formula & symmetry & system & method & result \\
\hline
Ag$_{2}$InBS$_{4}$ & I$\bar{4}$ & +3% (001) biaxial strain & DFT-r2SCAN & volume 20.5 Å³ per atom \\
Hf$_{4}$CB$_{3}$ & P4/mmm & - & DFT-PBEsol & lowest optical phonon at the zone centre (negative if imaginary) 86.39 cm⁻¹; resistivity from phonons at 300 K (in the basal plane) 7.334 μΩ cm; resistivity from phonons at 300 K (along c) 18.64 μΩ cm; electron-phonon coupling constant λ 0.314; electrons' mean free path at 300 K 11.55 nm \\